First-principles data

1. WIr5 in Cmmm: DFT-r2SCAN elastic stiffness constant C11 601 GPa, elastic stiffness constant C12 264 GPa, elastic stiffness constant C13 249 GPa, elastic stiffness constant C22 596 GPa, elastic stiffness constant C23 241 GPa, elastic stiffness constant C33 603 GPa
2. CuInGa in P4/nmm: DFT-r2SCAN volume per atom 18 Å^3/atom